Task: estimate the HSE06 result for Mg<sub>2</sub>Sb<sub>2</sub>Sr in I4/mmm.
Answer: maximum phonon frequency at Γ (simulation cell) 313.8 cm^-1

Q: What does r²SCAN+rVV10 give for TlCl in Cmcm?
A: The maximum phonon frequency at Γ (simulation cell) is 124.5 cm^-1.

Q: What does r2SCAN give for HfO<sub>4</sub>Pb in I4<sub>1</sub>md?
A: The maximum phonon frequency at Γ (simulation cell) is 746.1 cm^-1.

Q: What does r2SCAN give for Br<sub>4</sub>PbSr in P4/mmm?
A: The maximum phonon frequency at Γ (simulation cell) is 132.6 cm^-1.

Task: estimate the PBEsol result for HgMg3Se4 in Amm2.
Answer: maximum phonon frequency at Γ (simulation cell) 308.4 cm^-1

Q: What does HISS give for Ca<sub>4</sub>MgTe<sub>5</sub> in Immm?
A: The maximum phonon frequency at Γ (simulation cell) is 218.2 cm^-1.

Task: estimate the PET-OMat-S (machine-learned potential) result for NiPt<sub>2</sub>Zr in P4/mmm.
Answer: maximum phonon frequency at Γ (simulation cell) 212.2 cm^-1

Q: What does SevenNet-l3i5 (machine-learned potential) give for Al<sub>4</sub>S<sub>7</sub>Sr in C2/c?
A: The maximum phonon frequency at Γ (simulation cell) is 487.7 cm^-1.

Task: estimate the PET-OMAD-S+D3(BJ) (machine-learned potential) result for La<sub>4</sub>Lu<sub>3</sub>O<sub>12</sub>Sc in P-1.
Answer: maximum phonon frequency at Γ (simulation cell) 575.0 cm^-1 and mixing energy relative to LaLuO<sub>3</sub> and LaScO<sub>3</sub> in the Pnma structure 0.747 meV atom⁻¹

Task: estimate the r2SCAN result for Au<sub>2</sub>GeS<sub>2</sub>Se<sub>2</sub>Sr in C2 (remark: doubtful: it relaxed to a cell whose proportions differ from the given one's by over 8%).
Answer: maximum phonon frequency at Γ (simulation cell) 374.9 cm^-1

Task: estimate the r2SCAN result for Ba<sub>3</sub>As<sub>2</sub> (barium arsenide) in P-3m1.
Answer: maximum phonon frequency at Γ (simulation cell) 133.6 cm^-1

Q: What does PET-OMat-S (machine-learned potential) give for As<sub>2</sub>LaNiPd in F222?
A: The maximum phonon frequency at Γ (simulation cell) is 226.5 cm^-1 and the mixing energy relative to LaNi<sub>2</sub>As<sub>2</sub> and LaPd<sub>2</sub>As<sub>2</sub> in the I4/mmm structure is 37.24 meV atom⁻¹.

Task: estimate the MACE-MPA-0 (machine-learned potential) result for LaRhSi3 in Fmm2.
Answer: maximum phonon frequency at Γ (simulation cell) 376.8 cm^-1

Task: estimate the MACE-MPA-0 (machine-learned potential) result for CdTe (cadmium telluride) in R3m.
Answer: maximum phonon frequency at Γ (simulation cell) 146.1 cm^-1

Q: What does PBEsol give for Au<sub>4</sub>BiPb<sub>4</sub>Sb<sub>3</sub> in P-43m?
A: The maximum phonon frequency at Γ (simulation cell) is 116.9 cm^-1 and the mixing energy relative to AuPbSb and AuPbBi in the F-43m structure is 0.692 meV atom⁻¹.

Task: estimate the PBEsol result for MoO<sub>3</sub> (molybdenum(VI) oxide) in P4/ncc.
Answer: maximum phonon frequency at Γ (simulation cell) 1014 cm^-1

Task: estimate the MACE-MPA-0 (machine-learned potential) result for BaBiO<sub>6</sub>SbSr in Cm.
Answer: maximum phonon frequency at Γ (simulation cell) 666.8 cm^-1

Task: estimate the SevenNet-0 (machine-learned potential) result for Hf<sub>2</sub>In<sub>3</sub>Zn in P2/m (remark: doubtful: it relaxed to a cell whose proportions differ from the given one's by over 8%).
Answer: maximum phonon frequency at Γ (simulation cell) 165.9 cm^-1

Task: estimate the PBEsol result for Ag2GaBSe4 in I-4.
Answer: maximum phonon frequency at Γ (simulation cell) 541.9 cm^-1

Task: estimate the PET-MAD-S 1.6 (machine-learned potential) result for AgPt<sub>3</sub> in Cmmm.
Answer: maximum phonon frequency at Γ (simulation cell) 217.2 cm^-1

Task: estimate the r²SCAN+D3(BJ)-ATM result for O<sub>4</sub>SnTi in I4<sub>1</sub>md.
Answer: maximum phonon frequency at Γ (simulation cell) 786.7 cm^-1

Q: What does r2SCAN give for O<sub>5</sub>Sr<sub>2</sub>W in C2/c ((001) in-plane biaxial strain of +1.2%)?
A: The maximum phonon frequency at Γ (simulation cell) is 894.6 cm^-1, the E<sub>strain</sub> is 2.045 meV atom⁻¹ and the average of the two in-plane principal stresses (tension taken as positive) is 1.794 GPa.

Task: estimate the PBEsol result for Li3RhO4 in Cmmm (+2% biaxial strain in the (010) plane, other dimensions held).
Answer: maximum phonon frequency at Γ (simulation cell) 654.4 cm^-1, highest spin magnetic moment among all atomic sites 0.839 μB, E<sub>strain</sub> 4.665 meV atom⁻¹ and average of the two in-plane principal stresses (tension taken as positive) 4.074 GPa

Q: What does HSE06 give for La<sub>3</sub>O<sub>6</sub>Sc in R-3?
A: The maximum phonon frequency at Γ (simulation cell) is 572.0 cm^-1.

Q: What does PBEsol give for C<sub>4</sub>Cs<sub>3</sub>N<sub>4</sub>Rb in Fmm2 (remark: doubtful: the cell may not be fully relaxed)?
A: The maximum phonon frequency at Γ (simulation cell) is 2087 cm^-1.

Q: What does r2SCAN give for CdHg3Te4 in P-43m?
A: The maximum phonon frequency at Γ (simulation cell) is 140.2 cm^-1 and the mixing energy relative to CdTe and HgTe in the F-43m structure is 4.180 meV atom⁻¹.

Q: What does PBEsol give for SSe<sub>2</sub>Sn<sub>6</sub>Te<sub>3</sub> in C2?
A: The maximum phonon frequency at Γ (simulation cell) is 142.8 cm^-1.

Q: What does r2SCAN give for ordered PbS<sub>0.75</sub>Te<sub>0.25</sub> in Cmmm?
A: The maximum phonon frequency at Γ (simulation cell) is 203.2 cm^-1.

Task: estimate the r2SCAN result for FLuO<sub>3</sub>Se in P2<sub>1</sub>/m.
Answer: maximum phonon frequency at Γ (simulation cell) 870.0 cm^-1

Q: What does r2SCAN give for Al<sub>3</sub>Co<sub>3</sub>Li<sub>3</sub>Nb<sub>2</sub>V in Imm2?
A: The maximum phonon frequency at Γ (simulation cell) is 542.1 cm^-1 and the mixing energy relative to LiNbCoAl and LiVCoAl in the F-43m structure is 8.835 meV atom⁻¹.

Q: What does rVV10 give for S<sub>3</sub>Se in P1?
A: The maximum phonon frequency at Γ (simulation cell) is 514.7 cm^-1 and the mixing energy relative to S and Se in the C2221 structure is 15.00 meV atom⁻¹.

Q: What does r²SCAN+D4 give for AlGa<sub>2</sub>InP<sub>4</sub> in Pmm2?
A: The maximum phonon frequency at Γ (simulation cell) is 453.1 cm^-1.